HfF4(100), reaction Hf(CH3)* + 3 F* → Hf vacancy + HfF3(CH3)(g) at a top Hf atom (originally bonded to 6 F), 1.52 nm² cell; rev-vdW-DF2//r2SCAN+rVV10 (remark: not checked against measurements); energy required for desorption of the etch product 2.59 eV
a-InGaZnO (In:Ga:Zn = 3:1:2), Ga atom (bonded to 4 O; to 5 O without the defect; 2.25 Å from the defect) at an O vacancy holding two H (charge +2; as one H on metal and a hydroxyl; the missing O was bonded to 2 In, 1 Ga and 1 Zn; nearest metals In at 2.0 Å, In at 2.2 Å, Ga at 2.2 Å, Zn at 2.9 Å and Ga at 3.4 Å); DFT-r2SCAN (remark: such values missed their lab check; a learned potential made the glass); ⁷¹Ga quadrupolar coupling constant C_Q 11.7 MHz; asymmetry ηQ of the quadrupole coupling tensor 0.45
β-trisilicon tetranitride, complex of O at an interstitial site and a substitutional C impurity at the N site (O_{i}–C_{N}), charge 0, Cs symmetry, atom: the defect's C, with 1 O and 3 Si as neighbours; RPBE at r2SCAN's lattice; Einstein frequency along the stiffest axis (all other atoms fixed) 872 cm⁻¹
one Ag atom adsorbed on 2% biaxially tensile-strained free-standing pristine monolayer h-BN, where it lands; r2SCAN+rVV10; net Bader charge of Ag 0.01 e; Hirshfeld magnetic moment of Ag 0.84 μB; total magnetisation 1 μB; minimum Ag–B distance 2.69 Å
Ge-H bond cleavage in GeH(SiH3)F-H (a cluster model of SiGe) by F⁻ in aqueous solution, 3 further explicit waters, etchant at 1 mol/L, associative path; ωB97M-V/C-PCM//B3LYP-D4 (remark: this method missed its lab check; the change with temperature is unreliable; ωB97M-V's barriers for Ge and SiGe are far above those from measured etch rates); common logarithm of the transition-state theory (TST) rate per bond per second in 1 molar etchant at 80 °C -9.5
gas-phase reaction Al(CH3CH(CH3)O)(CH3)2 + SiCl(OSiH3)3 → Al(CH3)2Cl + Si(OSiH3)3(OCH(CH3)2), second reactant: a molecular model of a chloride; surface modeled: silica; PW6B95-D3(BJ)//ωB97X-D3(BJ) (remark: not checked against measurements); enthalpy of activation at 298 K (singlet pathway, from separated reactants) -39.9 kJ mol⁻¹
non-crystalline In-Zn oxide of metal composition In:Zn = 2:1, O atom (bonded to 3 In and 1 Zn; 3.71 Å from the defect) at interstitial H (charge +1; as a hydroxyl; nearest metals In at 2.6 Å, Zn at 2.6 Å, In at 2.7 Å, In at 3.1 Å and In at 3.2 Å); LAK on r2SCAN geometries (remark: such values missed their lab check; a learned potential made the glass; includes a lasting rearrangement of the glass); ¹⁷O QCC (C_Q) -3.15 MHz
nickel triphosphide (No. 204); rev-vdW-DF2 (remark: not checked against measurements); harmonic Gibbs free energy of formation at 200 °C from solid Ni and black phosphorus -0.312 eV per atom; harmonic Gibbs free energy of formation at 300 °C from solid Ni and black phosphorus -0.309 eV per atom; harmonic Gibbs free energy of formation at 400 °C from solid Ni and black phosphorus -0.306 eV per atom